{"compound": "ZrCuSn", "space_group": "P6̄m2, No. 187", "method": "PBEsol", "compression modulus [GPa]": 121}
{"compound": "pyrite-type PbO₂", "system": "Sc-on-Pb substitution, on 1 of 8 sublattice sites", "method": "vdW-DF-cx", "remark": "doubtful", "total magnetization of the cell [μ_B]": 0.000, "maximum local spin moment [μ_B]": 0.000}
{"compound": "TiNbCu", "space_group": "P4/nmm, No. 129", "method": "PBEsol", "density of states within about 0.4 eV of the Fermi energy [states/eV per atom]": 0.849, "Hill-averaged shear modulus GH [GPa]": 58.14, "Young's modulus (Voigt–Reuss–Hill average) [GPa]": 154.7, "c11 [GPa]": 209.1, "c12 [GPa]": 128.1, "c13 [GPa]": 112.8}
{"compound": "(0 0 1) SrPb₂F₆ surface", "space_group": "Immm, No. 71", "system": "thickness t = 12.4 Å", "method": "sX-LDA", "electron affinity χ [eV]": 2.1}
{"compound": "ordered HfTa₀.₅Nb₁.₅C₃", "space_group": "P3̄m1, No. 164", "system": "neutral Ta-on-Hf antisite defect, supercell of 36 atoms", "method": "PBEsol", "density of states within about 0.4 eV of the Fermi energy [states/eV per atom]": 0.312}
{"compound": "ordered Mg₀.₂₅Zn₀.₇₅S₀.₈₇₅Se₀.₁₂₅", "space_group": "P3m1, No. 156", "method": "DSH", "computed max. energy gap near EF [eV]": 3.476, "computed E_LUMO − E_HOMO [eV]": 3.476}
{"compound": "CdGa₂SnO₆", "space_group": "C2/c, No. 15", "system": "Bi-on-Sn substitution, on 1 of 4 sublattice sites", "method": "r2SCAN", "total magnetization of the cell [μ_B]": 1, "maximum local spin moment [μ_B]": 0.211}
{"compound": "NbMo3", "space_group": "Fm-3m", "system": "(110) surface, 4.5 Å film", "method": "PBEsol", "WF [eV]": 4.4}
{"compound": "CdIn₂SnAs₃P", "space_group": "Cm, No. 8", "method": "PBEsol", "computed bandgap energy [eV]": 0.0}
{"compound": "(1 0 0) ordered Rb₀.₅Li₀.₅Br surface", "space_group": "Immm, No. 71", "system": "thickness t = 4.3 Å", "method": "r2SCAN", "E_vac − E_VBM [eV]": 6.4}
{"compound": "Hf2Ta2AlC3", "space_group": "P63/mmc", "system": "Zr substituting for Hf, 6.25% Zr", "method": "r2SCAN", "lattice parameter along the a axis [Å]": 3.191, "c lattice constant [Å]": 24.43, "doped-site bond distance d_avg, averaged over the 6 nearest neighbours [Å]": 2.317, "atomic volume change ΔΩ/Ω0 [%]": 0.160}
{"compound": "(0 0 1) HfTi₂VO₈ surface", "space_group": "Immm, No. 71", "system": "thickness t = 9.9 Å", "method": "HISS", "net magnetic moment μ [μB/atom]": 0.1}
{"compound": "(1 0 0) Hf₄Ru₃Ir surface", "space_group": "I4/mmm, No. 139", "system": "thickness t = 4.6 Å", "method": "r2SCAN", "surface energy [J m⁻²]": 2.1}
{"compound": "(0 0 1) Rb₂TcBr₂I₄ surface", "space_group": "C2/m, No. 12", "system": "thickness t = 6.3 Å", "method": "r2SCAN+SOC", "density of states within about 0.2 eV of the Fermi energy [states/eV per atom]": 1.268}
{"compound": "(0 1 0) Cs₂AgCl₇ surface", "space_group": "I4/mmm, No. 139", "system": "thickness t = 11.3 Å", "method": "PBEsol+D3(BJ)", "E_vac − E_VBM [eV]": 6.5}
{"compound": "TaNb₂Mo₈", "space_group": "C2/m, No. 12", "method": "r2SCAN+rVV10", "density of states within about 0.4 eV of the Fermi energy [states/eV per atom]": 0.502}
{"compound": "Cd₅ZnS₃Se₃", "space_group": "Cm, No. 8", "system": "neutral Cd monovacancy (site 2 of 5), supercell of 24 atoms", "method": "HSE06", "remark": "doubtful", "total magnetization of the cell [μ_B]": 2}
{"compound": "(112̄0) VMoN₂ surface", "space_group": "P6̄m2, No. 187", "system": "thickness t = 5.6 Å", "method": "PBEsol", "WF [eV]": 4.4}
{"compound": "YZn2Ga2", "space_group": "I4/mmm", "method": "PET-OMAD-S (machine-learned potential)", "compression modulus [GPa]": 79}
{"compound": "YHBr₂", "space_group": "R3m, No. 160", "method": "PBE0", "computed max. energy gap near EF [eV]": 5.329, "computed E_LUMO − E_HOMO [eV]": 5.329}
{"compound": "YPt₄GaAl₂", "space_group": "R3̄m, No. 166", "system": "neutral Y monovacancy, relative to the pure elements, supercell of 32 atoms", "method": "rev-vdW-DF2", "remark": "doubtful: it includes the strain energy of another functional's geometry", "formation energy E_f [eV]": 5.6}
{"compound": "Sr₂Zr₃O₈", "space_group": "C2/m, No. 12", "method": "HSE06", "computed max. energy gap near EF [eV]": 5.556, "computed E_LUMO − E_HOMO [eV]": 5.556}
{"compound": "(101̄1) D019 Ti₃Sn surface", "system": "thickness t = 10.3 Å", "method": "r2SCAN-L", "WF [eV]": 3.5}
{"compound": "(1 1 0) GaSn₂Sb surface", "space_group": "I4̄2d, No. 122", "system": "thickness t = 4.5 Å", "method": "r2SCAN", "WF [eV]": 4.3}